We ran MACE-MPA-0 (machine-learned potential) on PbLiOI (C2/m) and found that its arithmetic mean of the Voigt and Reuss shear moduli is 6.88 GPa, its Young's modulus (Voigt–Reuss–Hill average) is 18.29 GPa, its Poisson's ratio (Voigt–Reuss–Hill average) is 0.330, its polycrystalline P-wave velocity is 2.220 km s⁻¹, its S-wave velocity of the polycrystalline material is 1.119 km s⁻¹ and its Debye characteristic temperature from elastic data is 124.5 K.
We ran r2SCAN meta-GGA on the point defect P_C in Nb2CSn MAX phase (site fraction 1/8) and found that its lattice parameter a is 3.315 Å, its length of lattice vector c is 13.71 Å, its average distance from the impurity site to the 6 nearest atoms is 2.374 Å and its volume change per atom is 2.503 %.
We ran DFT (PBEsol) on C substituting for N in wurtzite InN (P63mc) (1 in 18) and found that its ΔE_sub is 3.28 eV.
When the (0001) surface plane of C40 TaGe2 (t_film = 6.8 Å) is calculated with MACE-MPA-0 (machine-learned potential), the surface energy is 1.51 J/m^2.
We ran PW91 on Pd2TeS3 (P2_1) (remark: doubtful: it includes the strain energy of another functional's geometry) and found that its enthalpy of mixing ΔH_mix from the Pa-3 end members PdTe2 and PdS2 is 100.0 meV atom⁻¹.
When a film with its surfaces parallel to the (001) planes of Al2Si2O7 (around 9 Å in thickness, indices relative to the ordered structure's axes) is calculated with PW91, the ionization potential is 6.99 eV.
We ran DFT-LDA on a film with its surfaces parallel to the (11-20) planes of Ta2C (thickness t ≈ 8 Å) and found that its work function Φ is 4.17 eV.
When zincblende BiGa (F-43m) is calculated with AM05, the N(E) within ~0.4 eV of E_F is 0.107 states/eV per atom.